DFT results

At the vdW-DF2 level, Ni2GaSnAl (P2/m, #10) (1/1 superlattice) (remark: doubtful: it includes the strain energy of another functional's geometry) shows an E_f of -0.07 eV per atom.

At the GGA-PBEsol level, SrNiSn (C2/m) shows an E_f of -0.49 eV per atom.

According to PET-OMAD-S (machine-learned potential), LaPtCuZn2 (P4/nmm, #129) (remark: doubtful: it relaxed to a cell whose proportions differ from the given one's by over 8%) has an E_f of -0.49 eV per atom.

At the SCAN+rVV10 level, CsRbZn2SbP (P3m1, #156) (1/1 superlattice) (remark: doubtful: it includes the strain energy of another functional's geometry) shows an E_f of -0.41 eV per atom.

According to r²SCAN, IrCd4 (Ccce) has an E_f of 0.15 eV per atom.

According to rMS-RPBEl, NbVC2 (Pmmn, #59) (4/4 superlattice) has an E_f of -0.48 eV per atom.

At the r²SCAN level, TaMoRh2 (P4/mmm, #123) (2/2 superlattice) shows an E_f of -0.32 eV per atom.

At the GGA-PBEsol level, delafossite CuGaO2 (R-3m, #166) shows an E_f of -1.41 eV per atom.

According to PET-OMat-S (machine-learned potential), Ag2ZnGeTe4 (I-4, #82) has an E_f of -0.20 eV per atom.

At the SevenNet-l3i5 (machine-learned potential) level, AgHgGa2O4 (P-6m2, #187) shows an E_f of -1.19 eV per atom.

According to TPSS, Zr2NbVC2N2 (P2/m, #10) (2/2 superlattice) (remark: doubtful: it includes the strain energy of another functional's geometry) has an E_f of -1.03 eV per atom.

At the HSE level, L12 TaCo3 (Pm-3m) (remark: doubtful: it includes the strain energy of another functional's geometry) shows an E_f of 0.21 eV per atom.

At the SevenNet-0 (machine-learned potential) level, Nb3Zn (Pm-3n) shows an E_f of 0.02 eV per atom.

At the SevenNet-0 (machine-learned potential) level, CaIrPtGe2 (P4/nmm, #129) shows an E_f of -0.74 eV per atom.

According to MS2, B2AsP (Pmc2_1, #26) (remark: doubtful: it includes the strain energy of another functional's geometry) has an E_f of -0.31 eV per atom.

According to BEEF-vdW, HfZrAl3 (Cc, #9) (2/2 superlattice) has an E_f of -0.48 eV per atom.

According to r²SCAN, Y2ScGaC (P4/mmm) has an E_f of -0.69 eV per atom.

At the PET-OMat-S (machine-learned potential) level, NbPtGe (Pnma, #62) shows an E_f of -0.55 eV per atom.

According to optB88-vdW, Zr2Cu2SiGeP2 (P-4m2, #115) (1/1 superlattice) (remark: doubtful: it includes the strain energy of another functional's geometry) has an E_f of -0.69 eV per atom.

At the HSE level, PbTiS3 (Pm-3m, #221) shows an E_f of -0.86 eV per atom.

At the PET-MAD-S 1.6 (machine-learned potential) level, Nb2Al3Pt3 (Pmmm, #47) (1/1 superlattice) shows an E_f of -0.68 eV per atom.

At the RPA@r2SCAN level, GeSeS (P-4m2, #115) (2/2 superlattice) shows an E_f of -0.37 eV per atom.

At the r2SCAN+SOC level, Sc3CuPt (P2/m, #10) (1/1 superlattice) shows an E_f of -0.64 eV per atom.

At the HSE level, HfNb2 (Cmcm) shows an E_f of 0.09 eV per atom.